Relaxed structures from a DFT study of the aqueous half-reaction [Mn(NH3)6]³⁺ + e⁻ ⇌ [Mn(NH3)6]²⁺

They can include metastable forms and fragments. Learned potentials proposed many of the starting structures.

A dissolved species with 12 outer waters (42 H, 1 Mn, 6 N and 12 O atoms, charge +3, triplet), relaxed in B3LYP-D4 in a continuum of water:
61
pbc="F F F"
Mn -0.131 0.518 -0.458
N 0.79 0.412 -2.269
H 0.955 -0.569 -2.528
H 0.228 0.83 -3.019
H 1.709 0.869 -2.254
N 1.108 -0.945 0.255
H 0.685 -1.877 0.248
H 1.975 -1.023 -0.283
H 1.389 -0.757 1.228
N -1.359 2.011 -1.141
H -2.325 1.912 -0.819
H -1.039 2.943 -0.845
H -1.395 2.021 -2.167
N -1.441 -0.89 -1.133
H -1.772 -1.47 -0.351
H -2.26 -0.512 -1.627
H -0.98 -1.532 -1.784
N -1.103 0.613 1.339
H -1.559 1.516 1.498
H -1.831 -0.102 1.417
H -0.482 0.466 2.138
N 1.236 1.865 0.236
H 0.94 2.844 0.126
H 1.44 1.725 1.23
H 2.128 1.742 -0.262
O -3.644 0.147 -2.931
H -4.306 0.792 -2.635
H -4.151 -0.521 -3.42
O 1.016 -2.627 -2.497
H 0.633 -3.154 -1.753
H 0.957 -3.198 -3.278
O -0.084 -3.995 -0.391
H 0.525 -4.515 0.154
H -0.702 -3.56 0.247
O 0.712 1.965 3.957
H -0.143 1.542 4.22
H 0.482 2.586 3.249
O 3.545 -1.723 -1.861
H 3.961 -2.357 -1.259
H 2.673 -2.12 -2.103
O -1.42 1.305 -4.118
H -1.657 1.948 -4.803
H -2.269 0.901 -3.828
O 3.628 0.984 -1.325
H 3.674 0.016 -1.509
H 4.367 1.377 -1.811
O -0.402 -1.802 3.556
H 0.477 -1.375 3.39
H -0.232 -2.517 4.188
O 1.845 -0.338 3.05
H 2.678 -0.532 3.504
H 1.545 0.546 3.383
O -1.751 -2.613 1.301
H -1.263 -2.348 2.12
H -2.534 -3.092 1.61
O -0.027 4.549 -0.19
H -0.331 5.083 0.561
H 0.312 5.192 -0.831
O -1.495 0.493 4.709
H -1.212 -0.367 4.319
H -2.316 0.721 4.248
